Calculated properties

compound	system	method	remark	result
gaseous LiCl	name: lithium chloride	CCSD(T)//ωB97X-D3(BJ)	-	EA_adiab 0.58 eV
gaseous CoBr	name: cobalt monobromide	PBE0-D3(BJ)//ωB97X-D3(BJ)	not checked against measurements; a ground state's spin is unsure	EA_adiab 1.48 eV; vertical photodetachment energy of the anion 1.62 eV
gaseous RuMe(CO)	name: carbonyl(methyl)ruthenium	r2SCAN-D4//ωB97X-D3(BJ)	not checked against measurements; a ground state's spin is unsure	EA_adiab 1.15 eV; vertical photodetachment energy of the anion 1.99 eV
gaseous ScCl(OMe)	name: chloro(methoxo)scandium	ωB97M-V//ωB97X-D3(BJ)	not checked against measurements	EA_adiab 1.01 eV
gaseous Mo(O2CH)2	name: bis(formato)molybdenum	CCSD(T)//ωB97X-D3(BJ)	not checked against measurements; a ground state's spin is unsure	adiabatic EA (anion rearranges during geometry optimization) 0.63 eV; anion VDE (rearranged anion structure) 2.77 eV
gaseous (CH3)2CHNHC(CH3)2	-	ωB97M-V//ωB97X-D3(BJ)	not checked against measurements; the ion is at best metastable	EA_adiab -0.17 eV
gaseous AlH2Me	name: dihydrido(methyl)aluminium	B2GP-PLYP-D3(BJ)//ωB97X-D3(BJ)	not checked against measurements	EA_adiab 0.09 eV; vertical photodetachment energy of the anion 0.75 eV
gaseous SbH2(vinyl)	name: dihydrido(vinyl)antimony	PBE0-D3(BJ)//ωB97X-D3(BJ)	not checked against measurements; the ion is at best metastable	EA_adiab -0.41 eV; vertical photodetachment energy of the anion 0.61 eV
gaseous ZrCl2(NC4H8)	name: dichloro(pyrrolidino)zirconium	ωB97M-V//ωB97X-D3(BJ)	not checked against measurements	EA_adiab 0.83 eV
gaseous 4-NCC6H4NH2	name: 4-aminobenzonitrile	CCSD(T)//ωB97X-D3(BJ)	more diffuse functions might bind the anion more; the ion is at best metastable; a dipole-bound anion wouldn't show in this basis	EA_adiab -0.25 eV
gaseous Mo(vinyl)F4	name: tetrafluoro(vinyl)molybdenum	ωB97M-V//ωB97X-D3(BJ)	not checked against measurements	EA_adiab 2.89 eV
gaseous Nb(NMe2)3	name: tris(dimethylamido)niobium	ωB97M-V//ωB97X-D3(BJ)	not checked against measurements; a ground state's spin is unsure	EA_adiab 0.22 eV; vertical photodetachment energy of the anion 0.98 eV
gaseous Co(CO)(NO)(NCMe)	name: (acetonitrile)(carbonyl)(nitrosyl)cobalt	r2SCAN-D4//ωB97X-D3(BJ)	not checked against measurements; the ion is at best metastable	EA_adiab 0.85 eV; vertical photodetachment energy of the anion 1.00 eV
gaseous CoH(CO)2	name: dicarbonylhydridocobalt	ωB97M-V//ωB97X-D3(BJ)	not checked against measurements; the double hybrid and the other functionals disagree	EA_adiab 1.17 eV; vertical photodetachment energy of the anion 1.96 eV
gaseous tBu	name: tert-butyl radical	PBE0-D3(BJ)//ωB97X-D3(BJ)	this method's mean absolute error is over its lab check's limit; the ion is at best metastable	EA_adiab -0.24 eV
gaseous MoMeF	name: fluoro(methyl)molybdenum	ωB97M-V//ωB97X-D3(BJ)	not checked against measurements; a ground state's spin is unsure	EA_adiab 0.93 eV; vertical photodetachment energy of the anion 1.86 eV
gaseous ZnEt(OMe)	name: ethyl(methoxo)zinc	CCSD(T)//ωB97X-D3(BJ)	not checked against measurements; the ion is at best metastable	EA_adiab -0.14 eV; vertical photodetachment energy of the anion 0.73 eV
gaseous TeHF	name: fluorohydridotellurium	B2GP-PLYP-D3(BJ)//ωB97X-D3(BJ)	-	EA_adiab 1.16 eV
gaseous Ir(OH)	name: hydroxoiridium	r2SCAN-D4//ωB97X-D3(BJ)	not checked against measurements; a ground state's spin is unsure	EA_adiab 1.31 eV
gaseous Zr(SiMe3)Cl2	name: dichloro(trimethylsilyl)zirconium	ωB97M-V//ωB97X-D3(BJ)	not checked against measurements	EA_adiab 1.60 eV
gaseous SiH(NHtBu)	name: (tert-butylamido)hydridosilicon	PBE0-D3(BJ)//ωB97X-D3(BJ)	not checked against measurements; more diffuse functions might bind the anion more; the ion is at best metastable	EA_adiab 0.11 eV; vertical photodetachment energy of the anion 0.29 eV
gaseous Mo(NtBu)H	name: (tert-butylimido)hydridomolybdenum	B2GP-PLYP-D3(BJ)//ωB97X-D3(BJ)	not checked against measurements; a ground state's spin is unsure; spin-contaminated	EA_adiab 0.81 eV; vertical photodetachment energy of the anion 0.86 eV
gaseous InMe	name: methylindium	CCSD(T)//ωB97X-D3(BJ)	not checked against measurements; more diffuse functions might bind the anion more	EA_adiab 0.15 eV; vertical photodetachment energy of the anion 0.14 eV
gaseous TiCp(OMe)2	name: (cyclopentadienyl)dimethoxotitanium	ωB97M-V//ωB97X-D3(BJ)	not checked against measurements; a ground state's spin is unsure; more diffuse functions might bind the anion more; the ion is at best metastable	EA_adiab -0.03 eV; vertical photodetachment energy of the anion 0.08 eV
gaseous La(SH)2	name: bis(sulfanyl)lanthanum	B2GP-PLYP-D3(BJ)//ωB97X-D3(BJ)	not checked against measurements; a ground state's spin is unsure	EA_adiab 1.28 eV; vertical photodetachment energy of the anion 1.33 eV
gaseous B(allyl)Me2	name: (allyl)dimethylborane	r2SCAN-D4//ωB97X-D3(BJ)	not checked against measurements; the ion is at best metastable	EA_adiab -0.50 eV; vertical photodetachment energy of the anion 1.35 eV
gaseous LaMeCl	name: chloro(methyl)lanthanum	ωB97M-V//ωB97X-D3(BJ)	not checked against measurements	EA_adiab 1.02 eV
gaseous RhCp(C4H6)	name: (butadiene)(cyclopentadienyl)rhodium	r2SCAN-D4//ωB97X-D3(BJ)	not checked against measurements; the ion is at best metastable	EA_adiab -0.18 eV; vertical photodetachment energy of the anion 0.60 eV
gaseous BiPh3	name: triphenylbismuth	ωB97M-V//ωB97X-D3(BJ)	not checked against measurements; the ion is at best metastable	EA_adiab -0.07 eV; vertical photodetachment energy of the anion 0.70 eV
gaseous Ni(NH2)	name: amidonickel	CCSD(T)//ωB97X-D3(BJ)	not checked against measurements; spin-contaminated; a ground state's spin is unsure; an electronic state is unsure	EA_adiab 0.69 eV
gaseous Cp	name: cyclopentadienyl radical	r2SCAN-D4//ωB97X-D3(BJ)	this method's mean absolute error is over its lab check's limit	EA_adiab 1.69 eV
gaseous InH3(NMe3)	name: trihydrido(trimethylamine)indium	CCSD(T)//ωB97X-D3(BJ)	not checked against measurements; the ion is at best metastable; a dipole-bound anion wouldn't show in this basis	adiabatic electron affinity EA_ad (anion fragments into a weakly bound complex) -0.27 eV